## product complex of the gas-phase ligand exchange Cu(dmap)2 + BCl3 → Cu(dmap)Cl + BCl2OCH(CH2N(CH3)2)(CH3), doublet; dmap: 1-dimethylamino-2-propoxide
PW6B95-D3(BJ)//ωB97X-D3(BJ) results
remark: not checked against measurements
298 K enthalpy referenced to the isolated reactants: -209.8 kJ/mol

## AlF2I(ads) on Ni2Al3(10-11) with Al termination
rev-vdW-DF2 results
ΔZPE_ads: 0.01 eV
Bader charge on the adsorbate (net): -1.31 e
work function change upon adsorption at one adsorbate per 1.21 nm²: 0.76 eV
top harmonic vibrational frequency of the adsorbed species: 796 1/cm

## gas-phase reaction between SiH(CH3)3 and SiF2 yielding the insertion product CH3SiH(CH3)SiF2CH3
transition-state theory with Eckart tunneling on r2SCAN-D4//ωB97X-D3(BJ) results
remark: the same calculation in ωB97M-V missed its lab check on rates; may be far slower at low pressure
log10 of the high-pressure-limit rate constant (cm³ molecule⁻¹ s⁻¹) at 100 °C: -29.2
log10 of the high-pressure-limit rate constant (cm³ molecule⁻¹ s⁻¹) at 200 °C: -26.1
log10 of the high-pressure-limit rate constant (cm³ molecule⁻¹ s⁻¹) at 300 °C: -24.1
log10 of the high-pressure-limit rate constant (cm³ molecule⁻¹ s⁻¹) at 400 °C: -22.7

## amorphous In-Ga-Zn oxide (In:Ga:Zn = 1:2:1), O atom (bonded to 3 Ga at 1.89 to 1.93 Å), defect-free, quenched sample 5
r2SCAN with semicore states results
remark: such values missed their lab check; a learned potential made the glass
nuclear quadrupole coupling constant C_Q of ¹⁷O: 4.65 MHz

## clean Mo(100) surface after addition of 10.1 N/nm², recoil ejection of N from the surface, kick along the outward normal to the N atom, which has 5 N-Mo bonds to the surface and is outermost, 0.79 nm² cell at 0 K, one trajectory after a recoil of 7.976 eV
r2SCAN molecular dynamics results
N rise (t = 5.26 fs): 0.54 Å
N rise (t = 11.23 fs): 1.07 Å
N rise (t = 17.38 fs): 1.50 Å
N rise (t = 27.39 fs): 2.01 Å
N rise (t = 43.31 fs): 2.56 Å
N rise (t = 62.54 fs): 3.01 Å

## β-Si3N4(0001) with 6.0 NH2 and 6.0 NH per nm², N atom (in a molecule with no bond to the surface; bonded to 2 C and W; one of 2 alike) of intact adsorbed W(NtBu)2(NMe2)2, coverage 0.67 per nm²
PBEsol ΔSCF on r2SCAN+rVV10 geometries results
remark: not checked against measurements
ΔBE N 1s (ref. N bonded to 2 C and W in gaseous W(NtBu)2(NMe2)2): -0.76 eV

## clean W(110) surface, Al atom (bonded to 3 C, and to 3 W of the surface) of intact adsorbed AlMe3, coverage 0.88 per nm²
RPBE ΔSCF on r2SCAN+rVV10 geometries results
remark: not checked against measurements; at best metastable, as a reacted form is lower
core-level Al 2p3/2 binding-energy shift (relative to Al bonded to 3 C in gaseous AlMe3, after adding the adsorbate-free surface's work function): -2.38 eV

## amorphous In-Ga oxide (In:Ga = 1:5), Ga atom (bonded to 4 O; 3.91 Å from the defect) (the lower in shift of 2 such) at an O vacancy (charge +2; the missing O was bonded to 3 Ga; nearest metals Ga at 1.9 Å, Ga at 1.9 Å, Ga at 2.0 Å, Ga at 3.5 Å and Ga at 3.6 Å)
r²SCAN results
remark: not checked against measurements; a learned potential made the glass; without the cell's charged background, about 0.2 eV higher per unit of positive charge; with the core hole its sign may differ
Ga 1s binding energy shift without final-state effects, relative to the Ga average in the defect-free film: 0.18 eV
initial-state gallium 1s core-electron binding energy minus that of the same atom without the defect: -0.07 eV

## amorphous Ga-Zn-O with Ga:Zn = 1:5, Zn atom (bonded to 4 O at 1.93 to 2.02 Å), defect-free, quenched sample 7
r2SCAN with semicore states results
remark: such values missed their lab check; a learned potential made the glass; the sign means little, as η is near 1
C_Q(⁶⁷Zn): -16.2 MHz

## diffusion of the interstitial C along the coincidence interface of C54 TiSi2(001) with Si-terminated 3C-SiC(111), matched at 3:7 surface cells, rotated by 10.7°, SiC strained by 1.6% and 1%, with a the shortest axis and c the longest
GGA-PBEsol results
remark: the same calculation in r2SCAN missed its lab check; an idealized interface
energy change on moving the defect from bulk TiSi2 to the boundary (negative if energetically favourable): -1.50 eV

## gas-phase dissociative electron attachment e⁻ + AlMe2(CH2tBu) → AlMe2 + CH2tBu⁻
CCSD(T)//ωB97X-D3(BJ) results
remark: not checked against measurements
thermochemical threshold at 0 K: 3.26 eV

## uncovered β-Ga2O3 (010) surface, ordered monolayer of the sulfonic acid C18H38O3S (R-SO3H → RSO3* + H*, R = octadecyl, H* on a surface anion)
optB88-vdW on rev-vdW-DF2 geometries results
remark: this kind of calculation missed its lab check
energetically most favorable coverage on a per-molecule basis (out of 1.46, 2.91 and 4.37): 1.46 molecules/nm²

## AuAl2 [Fm-3m], fluorite-type structure, in shear on (111) along [11-2], other stresses relaxed
r²SCAN results
length of the most stretched Al–Al bond at 17.5% shear strain: 3.278 Å

## hexagonal germanium oxide, defect pair of germanium-site yttrium and germanium-site yttrium (YGe–YGe), charge -1, spin 1/2, about C1 symmetry, nucleus: Ge with 4 O at 1.73 to 1.77 Å, 2.81 Å from the atom with the most spin
DD-PBE0 on HSE06 geometries results
remark: this charge is never the stable one; the isotropic part lacks core polarization
isotropic ⁷³Ge hyperfine constant: 2.65 MHz
uniaxial part (A∥ − A_iso)/2 of the Ge-73 hyperfine tensor: 0.12 MHz

## La-doped monoclinic HfO2 (P21/c) with La on 6.25% of cation sites and charge-compensating vacancies on 1.56% of O sites, clamped to the polar phase's (001) plane at -3% biaxial strain, in its own lowest orientation, one quasi-random Hf30La2O63 cell
r2SCAN+rVV10 results
remark: not checked against measurements
ΔE relative to the polar Pca2_1 film: -7.8 meV per formula unit

## Ru2Al3 [I4/mmm], free-standing wire, 0.44 nm across and running along [110],, 5 atoms per repeat, as Al3Ru2
RPBE on rescaled r2SCAN geometries results
remark: functionals differ widely on its moments; its moments gain little, and may vanish with more k-points
N(EF): 0.989 states/(eV atom)

## N2H4* → NH2NH* + H* on Ru(0001) precovered with 2.9 CH2CHCH2/nm², 1.02 nm² cell
optB88-vdW//rev-vdW-DF2 results
remark: not checked against measurements
energy of reaction with all species adsorbed separately: -0.82 eV

## SiH2N(CH3)2 adsorbed on Co/Si-terminated CoSi2(110)
rev-vdW-DF2 results
remark: this method missed its lab check
formation energy relative to CH4(g), NH3(g), SiH4(g) and H2(g): 0.17 eV

## amorphous In-Ga-Zn oxide (In:Ga:Zn = 2:3:1), Ga atom (neighbours O at 1.82, 1.83, 1.83 and 1.89 Å; nearest metal Ga at 3.31 Å; 2.41 Å from the defect) at interstitial H (charge +1; as a hydroxyl; nearest metals Ga at 2.4 Å, Ga at 2.5 Å, Ga at 3.2 Å, Ga at 3.2 Å and In at 3.5 Å)
r²SCAN results
remark: such values missed their lab check; a learned potential made the glass; includes a lasting rearrangement of the glass
⁷¹Ga NMR quadrupolar coupling parameter C_Q: 11.5 MHz
ηQ: 0.61

## isolated In atom adsorbed at the B-type ledge of Au(111) (triangular microfacet geometry)
transition-state theory on PBEsol with r2SCAN+rVV10's prefactor results
remark: the same calculation in r2SCAN+rVV10 missed its lab check on barriers
adatom jump rate per path on the terrace at 25 °C: 4.5e+10 s⁻¹

## (V_O + H) complex near the interface of a HfO2/SiO2 stack on a Si(001) substrate, 0.1 Å into the amorphous SiO2 from interface 1, the upper (001) face of Si against SiO2
HISS results
remark: one site in one model; shallow levels aren't counted
equilibrium charge state at EF = E_VBM of Si: 1 e
thermodynamically stable charge state for EF at the Si CBM: -1 e

## interstitial O near the interface of amorphous Al2O3 on β-Ga2O3(-201), 0.7 Å into the β-Ga2O3 from interface 1, bonded to 3 Ga at charge +1, bonded to 3 Ga at charge -2
r²SCAN results
remark: one site in one model; the defect moves or rebonds away from this site; not converged with the cell's size; its depth differs with its charge; the same calculation in HSE06 missed its lab check
disproportionation energy U_eff for 2 D^q → D^(q+1) + D^(q−1), q = -1: -0.69 eV

## a Ge vacancy near the interface of SiO2 on Si0.75Ge0.25(110) strained to Si, 2.8 Å into the Si0.75Ge0.25 from interface 1, at a site bonded to 4 Si
TASK results
remark: one site in one model; one charge is only metastable; the defect moves or rebonds away from this site; includes a wider rearrangement of the stack; not converged with the cell's size; the same calculation in HSE06 missed its lab check
Fermi level position above the Si0.75Ge0.25 VBM where the stable charge state changes between +2 and 0: -0.47 eV

## amorphous In-Ga-Zn-O (In:Ga:Zn = 1:4:1), O atom (bonded to 2 Ga and 1 Zn; 2.61 Å from the defect) at interstitial H (charge -1; as H on metal; nearest metals Ga at 1.6 Å, Zn at 1.8 Å, Ga at 2.8 Å, Ga at 2.9 Å and In at 3.1 Å)
r²SCAN results
remark: not checked against measurements; a learned potential made the glass; usually not the lowest form at this charge; includes a lasting rearrangement of the glass; without the cell's charged background, about 0.2 eV higher per unit of positive charge; with the core hole its sign may differ
O 1s binding energy shift without final-state effects, relative to the O average in the defect-free film: -0.20 eV
initial-state oxygen 1s core-electron binding energy minus that of the same atom without the defect: -0.30 eV

## monoclinic (P21/c) ZrO2 with Sc on 12.5% of the cation sites and compensating vacancies on 3.12% of the O sites, clamped to the polar phase's (001) plane at -2% biaxial strain, in its own lowest orientation, one quasi-random Zr28Sc4O62 cell
GGA-PBEsol results
remark: not checked against measurements; the polar phase is strongly distorted
ΔE relative to the polar Pca2_1 film: -21.9 meV per formula unit

## interstitial Mn in organosilicate glass (SiCOH) with a CH3/Si ratio of 2/3, charge +2, Fermi level at mid-gap, mean over cells' lowest sites
HSE06 on r2SCAN geometries results
remark: not checked against measurements; the glass is a bond-switching model
E_sol vs. isolated Mn atom: -0.76 eV

## a free-standing (101) film of 8 cation layers cut from polar orthorhombic (Pca21) HfO2, polar axis c, with 3 HCl taken up on each face per 36 Å² cell
r2SCAN on r2SCAN+rVV10 geometries results
remark: not checked against measurements; it may have no barrier to the lower form; sensitive to the arrangement of H; only metastable
difference in vacuum energy level, positively poled face minus negatively poled face: -0.60 eV

## amorphous In-Ga-Zn-O (In:Ga:Zn = 1:3:6), Ga atom (bonded to 4 O; 3.05 Å from the defect) at an O vacancy (charge 0; the missing O was bonded to 1 Ga and 3 Zn; nearest metals Zn at 1.5 Å, Ga at 2.2 Å, Zn at 2.4 Å, Zn at 2.6 Å and Ga at 3.1 Å)
LAK on r2SCAN geometries results
remark: such values missed their lab check; a learned potential made the glass; it may ionize in a larger cell
⁷¹Ga NMR quadrupolar coupling parameter C_Q: -16.1 MHz

## sapphire (aluminium oxide), defect pair of a native oxygen interstitial and aluminum-site lanthanum (O_i–La_Al), charge -1, spin 1/2, about C1 symmetry, nucleus: O with 4 Al at 1.82 to 2.02 Å, 3.9 Å from the atom with the most spin
DD-PBE0 on HSE06 geometries results
remark: this charge is never the stable one
¹⁷O isotropic hyperfine coupling constant: -15.4 MHz
axial component of the ¹⁷O hyperfine tensor, (A∥ − A_iso)/2: -4.02 MHz
e²qQ/h for ¹⁷O: 2.20 MHz
site spin magnetisation (Voronoi-cell integration): 0.021 electrons

## W_5 cluster on the clean m-ZrO2(-111) surface, unreacted with the surface
GGA-PBEsol results
remark: the same calculation in r2SCAN+rVV10 missed its lab check; rests on an intact structure that is metastable against reacting with the surface
energy change on going from the flat-lying to the heaped or upright form: -1.26 eV

## zinc-blende InP [F-43m], Fe on In's site, charge -1, spin 2, about D2d symmetry
r2SCAN on HSE06 geometries results
total spin population on the Fe atoms: 3.51 electrons
total spin population on the In atoms: 0.16 electrons
total spin population on the P atoms: 0.33 electrons

## [Bi(C2H4NO2)2(H2O)3]⁺ cation in water, roughly pentagonal bipyramidal, singlet, ligand bound by 2 amine N and 2 carboxyl O; ligand, in any protonation state: glycinate
B3LYP-D4/C-PCM with no outer waters results
oxygen–hydrogen bond length for the most positive hydrogen: 0.971 Å
E_ZPE: 552.8 kJ/mol
coordination number of the Bi center: 7